Calculations on Cu substituting for Au (Cu_Au) (8-fold site) in AlZn4Au3Y2 (C222) (1 out of 9) with r2SCAN yield a density of states within about 0.4 eV of the Fermi energy of 0.441 states/eV per atom.
Calculations on W substituting for Si (W_Si) in Ta2Si (I4/mcm) (1 out of 8) with AM05 yield a density of states within about 0.4 eV of the Fermi energy of 0.698 states/eV per atom.
With r2SCAN, we obtain for Au substituting for Al (Au_Al) in AlTi3C2 MAX phase (doped with 25% gold) a density of states within about 0.4 eV of the Fermi energy of 0.353 states/eV per atom.
With r2SCAN, we obtain for WIr2Al8 (Immm) a density of states within about 0.4 eV of the Fermi energy of 0.243 states/eV per atom.
Calculations on IrCrTiHf (I4/mmm) with optPBE-vdW yield a density of states within about 0.4 eV of the Fermi energy of 0.828 states/eV per atom, a spin polarization near EF of -28.66 %, a largest local magnetic moment (spin contribution) of 0.922 Bohr magnetons and a mixing enthalpy with respect to P4/mmm Hf2CrIr and P4/mmm Ti2CrIr of 32.68 meV atom⁻¹.
With r²SCAN+SOC, we obtain for As substituting for Si (As_Si) (site 1 of 3) in Ti5NbSi6 (Immm) (1 out of 12) a density of states within about 0.4 eV of the Fermi energy of 0.547 states/eV per atom.
With PBEsol, we obtain for C40 NbSi2 a density of states within about 0.4 eV of the Fermi energy of 0.329 states/eV per atom.
Calculations on La8SbP3Te4 (R-3m) with PBEsol yield a density of states within about 0.4 eV of the Fermi energy of 0.424 states/eV per atom.
With r2SCAN, we obtain for a neutral Al interstitial in Ba2MgZn3Al4 (P-4m2) (30-atom cell) a density of states within about 0.4 eV of the Fermi energy of 0.378 states/eV per atom.
Calculations on Sb substituting for Bi (Sb_Bi) in Bi2Pt (P-3m1) (doped with 8.33% antimony) with r2SCAN yield a density of states within about 0.4 eV of the Fermi energy of 0.530 states/eV per atom.
With LDA, we obtain for PbZr2C (P6_3/mmc) a density of states within about 0.4 eV of the Fermi energy of 0.424 states/eV per atom.
With SOGGA, we obtain for Ga substituting for Zn (Ga_Zn) in ZnNb3 (Pm-3n) (1 out of 8) a density of states within about 0.4 eV of the Fermi energy of 1.239 states/eV per atom.
With r2SCAN, we obtain for a neutral Ru-site vacancy (V_Ru) (site 3 of 4) in Al6NiIrRu4 (P4mm) (48-atom simulation cell) a density of states within about 0.4 eV of the Fermi energy of 0.487 states/eV per atom.
Calculations on a neutral Au vacancy (site 7 of 7) in SrPtAu11 (P-1) (26-atom cell) with vdW-DF-cx yield a density of states within about 0.4 eV of the Fermi energy of 0.280 states/eV per atom.
With PBEsol, we obtain for Al6Cu2CoRh (P3m1) a density of states within about 0.4 eV of the Fermi energy of 0.346 states/eV per atom.
With HSE06, we obtain for B substituting for S (B_S) in InTi2S (R3m) (1 out of 7) a density of states within about 0.4 eV of the Fermi energy of 0.488 states/eV per atom.
With r²SCAN+SOC, we obtain for Pb substituting for Si (Pb_Si) (9-fold site) in Rh6BaSi4 (P-6m2) (1 out of 12) a density of states within about 0.4 eV of the Fermi energy of 0.367 states/eV per atom.
Calculations on Pb substituting for Sn in La8CuSn2 (P-1) (1 in 6) with r2SCAN yield a density of states within about 0.4 eV of the Fermi energy of 1.061 states/eV per atom.
With PBEsol, we obtain for neutral Ir on the Zn site (Ir_Zn) (next to 4 Au, 2 Ir and 6 Zn) in Zn5Au2Ir (C2/m) (32-atom simulation cell) a density of states within about 0.4 eV of the Fermi energy of 0.334 states/eV per atom.
Calculations on a neutral Pt-site vacancy (V_Pt) in PtTiZr2Si4 (Pm) (32-atom simulation cell) with PBEsol yield a density of states within about 0.4 eV of the Fermi energy of 0.511 states/eV per atom.
With r2SCAN, we obtain for AgAu2PdBa6 (R3) a density of states within about 0.4 eV of the Fermi energy of 0.665 states/eV per atom.
With PBEsol, we obtain for neutral Y on the In site (Y_In) in In2Y4O (I4/mmm) (35-atom simulation cell) a density of states within about 0.4 eV of the Fermi energy of 0.703 states/eV per atom.
With vdW-DF, we obtain for NiTi2ZrSi4 (Pm) a density of states within about 0.4 eV of the Fermi energy of 0.603 states/eV per atom.
With PBEsol, we obtain for Mn2FeCo (I-4m2) (remark: doubtful) a density of states within about 0.4 eV of the Fermi energy of 1.121 states/eV per atom, a spin polarization near EF of 7.33 % and a largest local magnetic moment (spin contribution) of 1.736 Bohr magnetons.
Calculations on BaVO2H (P4/mmm) with rMS-RPBEl yield a density of states within about 0.4 eV of the Fermi energy of 0.270 states/eV per atom, a spin polarization near EF of 99.70 % and a largest local magnetic moment (spin contribution) of 1.838 Bohr magnetons.
Calculations on a neutral Au-site vacancy (V_Au) (site 2 of 2) in ZnAgAu6Sr2 (C2/m) (30-atom simulation cell) with TASK yield a density of states within about 0.4 eV of the Fermi energy of 0.318 states/eV per atom.
With r2SCAN, we obtain for Na substituting for Ca (Na_Ca) in inverse perovskite TlCa3N (1 out of 24) (remark: doubtful) a density of states within about 0.4 eV of the Fermi energy of 0.621 states/eV per atom.
Calculations on Y substituting for Sc (6-fold site) in Sc8C3NS3 (R-3m) (1 in 16) with r²SCAN+SOC yield a density of states within about 0.4 eV of the Fermi energy of 0.304 states/eV per atom.
With WC, we obtain for La substituting for Sr in SrSb2 (P21/m) (1 in 8) a density of states within about 0.4 eV of the Fermi energy of 0.344 states/eV per atom.
Calculations on Ga substituting for Sb (Ga_Sb) (site 1 of 2) in CoMnSb (Fm-3m) (1 out of 8) with HSE06 yield a density of states within about 0.4 eV of the Fermi energy of 0.411 states/eV per atom, a spin polarization near EF of -15.70 %, a total spin moment per cell of 41.57 Bohr magnetons and a largest local magnetic moment (spin contribution) of 4.296 Bohr magnetons.
Calculations on PtCo6Rh (P4/mmm) with N12 yield a density of states within about 0.4 eV of the Fermi energy of 1.385 states/eV per atom, a spin polarization near EF of -40.92 % and a largest local magnetic moment (spin contribution) of 1.608 Bohr magnetons.
With LDA, we obtain for TiWRu3Co3 (P-4m2) a density of states within about 0.4 eV of the Fermi energy of 1.133 states/eV per atom.